Computed values

Task: estimate the PBEsol ΔSCF on r2SCAN+rVV10 geometries result for a Si atom (in H6NSi3; bonded to 2 H and N, and to N of the surface; Si-N 1.76 Å, Si-surface N 1.78 Å; one of 2 alike) of reacted trisilylamine (split into H6NSi3 (on N and Si) and 3 × H (on Si)) on bare β-Si3N4(0001) (coverage 0.67 per nm²) (remark: its lab check passed, but had no case like this; the surface is metastable, as it has a lower form; other products may be lower).
Answer: Si 2p3/2 BE (vs. E<sub>vac</sub> of the adsorbate-free surface, one-point calibration to experiment) 107.33 eV and Si 2p3/2 chemical shift referenced to the substrate's own Si 2p3/2 line 0.60 eV

Task: estimate the DD-r2SCAN result for sulfur incorporated on the oxygen sublattice adjacent to fluorine in an interstitial position in quartz (O<sub>2</sub>Si) (space group P3<sub>2</sub>21, No. 154) (ground-state structure at each charge state q) (remark: not checked against measurements).
Answer: Ω<sub>rel</sub> for q = -1 with E<sub>F</sub> at the valence-band maximum 43.4 Å^3, Ω<sub>rel</sub> for q = -1 with E<sub>F</sub> at the conduction-band minimum 22.8 Å^3, change in formation energy per unit tensile biaxial strain in the (001) plane for charge state -1 with the Fermi level at the valence band maximum -186 meV/%, lowest slope of formation energy vs. tensile strain among defect orientations, uniaxial stress along [100], charge -1, Fermi level at the valence band maximum -108 meV/% and max ∂E<sub>form</sub>/∂ε for [100] uniaxial stress, tension positive, maximum taken over orientations, charge state q = -1, ε<sub>F</sub> = VBM -43 meV/%

Task: estimate the r2SCAN ΔSCF on r2SCAN+rVV10 geometries result for a surface Hf atom (bonded to 6 O and H; 1.2 Å below the adsorbate-free surface's top heavy atom) beside intact adsorbed SiH4 on HfO<sub>2</sub>(001) (monoclinic, clean surface) (areal coverage of 0.95 per square nanometer) (remark: its lab check passed, but had no case like this; the surface is metastable, as it has a lower form; its calibration, in a metal, may not carry over; at best metastable, as a reacted form is lower; a bond of the surface opens; less sure for a transition metal in a compound).
Answer: Hf 4f7/2 BE (vs. E<sub>vac</sub> of the adsorbate-free surface, one-point calibration to experiment) 22.19 eV

Q: What does r2SCAN-D4//ωB97X-D3(BJ) give for gaseous LaCp2(SiH3) (name: bis(cyclopentadienyl)(silyl)lanthanum) (remark: not checked against measurements)?
A: The IE_v is 7.14 eV, the adiabatic ionization energy (AIE) including structural rearrangement of the cation is 6.60 eV, the vertical electron affinity is 0.70 eV, the electron affinity E(optimized neutral) − E(optimized anion) is 0.86 eV and the first VDE of the corresponding monoanion is 0.82 eV.

Task: estimate the HSE06 on r2SCAN geometries result for interstitial lithium at the 30° Shockley partial with an silicon core in CSi (space group F-43m, No. 216) (Burgers vector 1/6⟨112⟩, line along ⟨110⟩, glide plane (111), core structure: glide set, with its core atoms paired along the line, one defect per 12.3 Å of line) (remark: not checked against measurements).
Answer: stable q (core site, E<sub>F</sub> − E<sub>V</sub> = E<sub>g</sub>/2) 1 e and most stable charge state in the bulk with the Fermi level at mid-gap 1 e

Task: estimate the optB88-vdW//rev-vdW-DF2 result for the reaction Cu(CF3C(O)CC(CF3)O)(cod)* → Cu(cod)* + CF3C(O)CC(CF3)O* on Cu(111) (cod: 1,5-cyclooctadiene) (remark: this method puts whole depositions too far uphill).
Answer: energy change of the surface reaction, each species adsorbed on its own 0.04 eV

Q: What does r2SCAN+rVV10 give for the Ir(111)/Pca2_1-Hf<sub>0.5</sub>Zr<sub>0.5</sub>O<sub>2</sub>(111)/Ir(111) junction in short circuit (6 cation planes thick, ordered alloy, fcc Ir strained to fit the film, abrupt single-domain model, polarization counted from cubic fluorite, with 1/2 F added for each outermost cation at its top interface, polarized away from the top interface) (remark: not checked against measurements)?
A: The change in electron barrier height at the top interface relative to the stoichiometric interface is 0.21 eV.

Q: What does DFT (r2SCAN) give for a substitutional fluorine impurity (F_O) in an amorphous oxide of Ga and Zn in the atomic ratio 1:5 (fluorine incorporated as fluoride, binding three zinc atoms at 2.00, 2.08 and 2.09 Å, defect charge +1) (remark: a learned potential made the glass)?
A: The wavenumber of the highest harmonic normal mode of the defect in a frozen host is 384 cm^-1 and the net Bader charge of that fluorine atom is -0.79 e.

Q: What does PBEsol with a finer k-mesh on r2SCAN+rVV10 geometries give for a wurtzite Al<sub>0.67</sub>Sc<sub>0.33</sub>N(0001) capacitor with Ru(0001) electrodes under short-circuit boundary conditions (single-domain film 10 cation planes thick, atomically sharp interfaces, less abundant cation ordered in zigzag chains, hexagonal close-packed ruthenium strained to match the film) (remark: the same calculation in r2SCAN+rVV10 missed its lab check; includes any change in the interface's bonding)?
A: The ΔΦ<sub>B</sub> for electrons (P away from electrode − P toward electrode) is -0.28 eV.

Task: estimate the RPBE//r2SCAN+rVV10 result for the reaction B(C2H5)3(g) + H* → B(C2H5)2* + C2H6(g) (exchange with a surface group; the molecule's C atom bonds to the surface group's H atom, and the rest of the molecule stays on the surface) at a surface N adatom on H-covered AlN(0001)-2×2 with N adatoms (in-plane supercell area of 1.00 nm²) (remark: not checked against measurements; includes a rearrangement of the surface).
Answer: adsorption energy E<sub>ads</sub> of the reactant (negative = exothermic) 0.37 eV

Q: What does DFT (r2SCAN) give for Ca-doped monoclinic ZrO<sub>2</sub> (P21/c) with Ca on 6.25% of cation sites and charge-compensating vacancies on 3.12% of O sites (film constrained in plane to the (001) net of the polar phase, biaxially strained by +2%, own lowest-energy orientation, alloy modeled by one Zr<sub>30</sub>Ca<sub>2</sub>O<sub>62</sub> SQS) (remark: not checked against measurements)?
A: The one third of the trace of the static dielectric tensor at fixed strain is 19.7, the static permittivity normal to the film at fixed strain, with its long axis in the film's plane and its twofold axis in the film's plane is 21.7, the average high-frequency dielectric constant ε<sub>∞</sub> is 4.71, the lowest principal clamped static permittivity ε^S is 16.8, the intermediate principal value of the clamped static dielectric tensor is 20.5 and the maximum principal value of the clamped static dielectric tensor (constant strain) is 21.7.

Task: estimate the rev-vdW-DF2//r2SCAN+rVV10 result for BCl3 adsorbed on bare α-Al2O3(1-102) (coverage 0.82 per nm², intact) (remark: not checked against measurements).
Answer: E<sub>ads</sub> (negative for stable adsorption) -2.49 eV

Task: estimate the PBE0-D3(BJ) on r2SCAN+rVV10 geometries result for the reaction Ge-S + NH3 → Ge-NH2 + H-S of one molecule with one Ge-S bond in non-crystalline GeS<sub>2</sub> (one scissile bond of 2.14 Å selected for a low-lying transition state, with 3 S around the target Ge and 2 Ge around the leaving S, whose other bond is at 100° to it) (remark: not checked against measurements; a learned potential made the glass).
Answer: reactant complex energy with respect to the isolated molecule and the empty glass -2.04 eV

Task: estimate the rev-vdW-DF2 result for atomic Rh adsorbed on Si-terminated MnP-type RhSi(011) (axes b < a < c) precovered with 7.6 Cl per nm² (1.58 nm² cell) (remark: this method missed its lab check on clean surfaces; the surface itself rearranges).
Answer: E<sub>form</sub> relative to bulk Rh 0.23 eV and adsorption energy relative to that on the clean surface (positive = destabilized) -0.47 eV

Q: What does PBEsol on HSE06 geometries give for As on N's site next to Li on Ga's site in wurtzite GaN (space group P63mc) (charge -1, spin 1/2, about C3v symmetry, nucleus: Ga with 4 N at 1.90 to 1.97 Å and 1 Li at 2.64 Å, 4.64 Å from the atom with the most spin, mean of 3 alike) (remark: the isotropic part lacks core polarization)?
A: The ⁶⁹Ga isotropic hyperfine coupling is 4.83 MHz and the b(⁶⁹Ga) (axial hf term, A∥ = a + 2b) is 3.93 MHz.

Q: What does G0W0 from r2SCAN + r2SCAN relaxation energies give for platinum in an interstitial position in c-BN (remark: a lower state may be missing; the guest may have taken a host atom's site; not converged with the cell's size; spin-orbit coupling matters here, and is left out; less sure for a partly filled d or f shell; the host's gap may be too narrow; not checked against measurements)?
A: The (0/1+) thermodynamic transition level above the valence band edge is 3.16 eV and the (1−/0) thermodynamic transition level above the valence band edge is 4.27 eV.

Q: What does hybrid DFT (HSE06) give for magnesium incorporated on the hafnium sublattice adjacent to hydrogen in an interstitial position in HfO<sub>4</sub>Zr (space group Pc, No. 7) (total magnetic moment 1 μB for q = 0 and 0 μB for q = -1, metastable configuration at q = -1) (remark: one charge is never the lowest (negative U); from an extrapolated curve; such barriers missed their lab check, and real ones can be far lower)?
A: The nonradiative electron capture barrier in the Marcus approximation, charge state 0 before capture is 2.08 eV.

Q: What does harmonic transition-state theory on r2SCAN+rVV10//rev-vdW-DF2 give for the reaction Ru(dmpd)2* → Ru(CH3C(CH)CHC(CH2)CH3)(dmpd)* + H* on Ru(10-15) precovered with 1.2 dmpd per nm² (1.69 nm² cell, dmpd: 2,4-dimethylpentadienyl) (remark: the same calculation in rev-vdW-DF2 missed its lab check on clean surfaces' barriers; an adsorbed state may be short-lived; may be too fast, as any rise to the separated fragments isn't counted)?
A: The log10(k<sub>1</sub>/s⁻¹), forward step, T = 200 °C is 11.1, the log10(k<sub>1</sub>/s⁻¹), forward step, T = 300 °C is 11.5 and the log10(k<sub>1</sub>/s⁻¹), forward step, T = 400 °C is 11.7.

Task: estimate the transition-state theory with Eckart tunneling on PW6B95-D3(BJ)//ωB97X-D3(BJ) result for the gas-phase ligand exchange Nb((CH3)3CN)(N(CH3)2)3 + BCl3 → Nb((CH3)3CN)(N(CH3)2)2Cl + BCl2N(CH3)2 (remark: not checked against measurements; in ωB97M-V at 300 °C it's limited by collisions, so only an upper bound; overstated, as the saddle lies below the reactants).
Answer: log₁₀ of the second-order rate constant (cm³ molecule⁻¹ s⁻¹) in the infinite-pressure limit at 100 °C -9.6, log₁₀ of the second-order rate constant (cm³ molecule⁻¹ s⁻¹) in the infinite-pressure limit at 200 °C -9.6, log₁₀ of the second-order rate constant (cm³ molecule⁻¹ s⁻¹) in the infinite-pressure limit at 300 °C -9.5 and log₁₀ of the second-order rate constant (cm³ molecule⁻¹ s⁻¹) in the infinite-pressure limit at 400 °C -9.5

Task: estimate the CCSD(T)//ωB97X-D3(BJ) result for the protonolysis reaction Mo(OH)<sub>3</sub>F<sub>3</sub>(g) + H<sub>2</sub>O(g) → Mo(OH)<sub>4</sub>F<sub>2</sub>(g) + HF(g) (remark: the same calculation in ωB97M-V missed its lab check on transition metals' reaction enthalpies).
Answer: Δ<sub>r</sub>H(298 K) 17.5 kJ/mol

Q: What does r2SCAN+rVV10//rev-vdW-DF2 give for the decomposition of surface-bound MoO<sub>2</sub>Br<sub>2</sub> to surface-bound MoO<sub>2</sub>Br and Br on Mo(321) with 10.8 coadsorbed H atoms per nm² (in-plane cell area 1.11 nm²) (remark: the same calculation in rev-vdW-DF2 missed its lab check on clean surfaces' barriers; it may split as it lands; a ligand has nearly left the adsorbed molecule; the layer rearranges into a higher form than its reference, and a lower one may exist)?
A: The reaction barrier measured from the adsorbed reactant is 0.19 eV.

Q: What does PBE0-D3(BJ)//ωB97X-D3(BJ) give for the gas-phase dissociative ionization e⁻ + AsCl2(OiPr) → AsCl2⁺ + OiPr + 2 e⁻ (remark: not checked against measurements)?
A: The minimum energy thermochemically required for the reaction at 0 K is 11.76 eV.

Task: estimate the DFT-PBEsol result for atomic carbon adsorbed on the (111) surface of Rh (space group Fm-3m, No. 225) (vicinal (332) face without reconstruction, 12.3 Å terraces separated by close-packed B ledges (triangular microfacets), one C per 8.0 Å of ledge, occupying an fcc hollow at the centre of the terrace and bonding to 3 terrace Rh).
Answer: Δz above the unrelaxed top layer of the terrace 1.00 Å and shortest carbon-rhodium distance 1.88 Å

Task: estimate the harmonic transition-state theory on rev-vdW-DF2 result for the reaction Ir(C2H4)2(Cp)* → Ir(cyclo[CCHCHCHCH])(C2H4)2* + H* on Ir(211) precovered with 5.5 H per nm² (in-plane cell area 1.82 nm²) (remark: this method missed its lab check on clean surfaces' barriers; an adsorbate's ring lies on the surface, and has nearly left its metal; the barrier may be far too high, as the path may not begin at the reactant's lowest pose; may be too fast, as any rise to the separated fragments isn't counted).
Answer: log10(k<sub>1</sub>/s⁻¹), forward step, T = 200 °C 3.0, log10(k<sub>1</sub>/s⁻¹), forward step, T = 300 °C 4.6 and log10(k<sub>1</sub>/s⁻¹), forward step, T = 400 °C 5.7

Task: estimate the r2SCAN with HSE06 band edges result for W on Zr's site in ZrSiO4 (space group I41/amd) (remark: the carriers may be the host's own; a charge may not be stable).
Answer: lowest stable charge state -1 e

Q: What does DFT-PBEsol give for antipolar Pbca-HfO<sub>2</sub> with 3.12% O-site vacancies that are not charge-compensated (in-plane lattice fixed to that of the (001)-oriented polar phase under +2% biaxial strain, own lowest-energy orientation, Hf<sub>32</sub>O<sub>62</sub> supercell) (remark: not checked against measurements)?
A: The shortest lattice parameter of the pseudocubic cell is 4.907 Å, the intermediate pseudocubic lattice parameter is 5.115 Å and the longest pseudocubic lattice parameter is 5.332 Å.

Task: estimate the r2SCAN+rVV10 result for the reaction In(CH3)3(g) → In(CH3)2* + CH3* (dissociative adsorption) at neighbouring atoms of two dimers in one row (bare Si and bare Si) on H/Si(001)-(2×1), H-covered everywhere but the reaction site (A = 2.36 nm² per surface cell).
Answer: In-Si internuclear distance across the new bond in the optimized product structure 2.59 Å and C-Si internuclear distance across the new bond in the optimized product structure 1.89 Å

Q: What does LAK on r2SCAN geometries give for an O atom (bonded to 1 Ga and 3 Zn; 2.83 Å from the defect) at an O vacancy holding one H (charge -1; as H on metal; the missing O was bonded to 1 In, 1 Ga and 2 Zn; nearest metals Zn at 1.6 Å, Zn at 1.8 Å, Ga at 2.2 Å, In at 2.3 Å and Zn at 2.6 Å) in amorphous In-Ga-Zn-O (In:Ga:Zn = 1:3:6) (remark: such values missed their lab check; a learned potential made the glass; it may ionize in a larger cell; metals trap two of the electrons, and in HSE06 such forms are almost never as stable as charge +1)?
A: The oxygen-17 quadrupolar coupling C_Q is 3.05 MHz.

Task: estimate the DD-PBE0 on HSE06 geometries result for zinc incorporated on the gallium sublattice adjacent to an arsenic-site vacancy in cubic AsGa (charge +1, spin 1/2, about Cs symmetry, nucleus: As with 4 Ga at 2.45 to 2.47 Å, 2.45 Å from the atom with the most spin) (remark: this charge is never the stable one).
Answer: C<sub>Q</sub>(⁷⁵As) 22.5 MHz and spin density integrated over the atom's Voronoi cell 0.044 electrons

Q: What does r2SCAN on r2SCAN+rVV10 geometries give for the reaction Ge-O + HBr → Ge-Br + H-O of one molecule with one Ge-O bond in non-crystalline GeO<sub>2</sub> (site selected for a low-lying product state, Ge–O distance 1.74 Å, first shell of 4 O for the attacked Ge and 2 Ge for the leaving O, Ge–O–Ge = 136°) (remark: barely checked against measurements; a learned potential made the glass; probably about 0.2 eV too low, to judge by coupled cluster on molecules; the attacked bond doesn't fully break)?
A: The saddle-point energy (isolated molecule + pristine glass taken as zero) is 0.40 eV and the barrier to reaction from the molecule's energetically most favourable state beside the bond is 0.57 eV.

Task: estimate the DFT (r2SCAN) result for interstitial H in amorphous In-Ga-Sn oxide (In:Ga:Sn = 1:1:1) (charge -1, as a hydroxyl whose O is bonded to Sn at 2.18 Å, In at 2.18 Å, In at 2.30 Å, with the next O 1.5 Å from H) (remark: a learned potential made the glass; this method's wavenumbers just missed their lab check).
Answer: ω(O-H), harmonic stretch 2491 cm^-1, length of the O–H bond 1.028 Å and Bader net charge on hydrogen 0.62 e

Task: estimate the HSE06-D3(BJ)//r2SCAN+rVV10 result for the reaction LaCl3(NH3)* + NH3(g) → LaCl3(NH3)2* at a top La atom (originally bonded to 6 O) on bare hexagonal La2O3(0001) (1.20 nm² cell) (remark: not checked against measurements; a state may be metastable).
Answer: reaction energy of the ligand uptake step -0.42 eV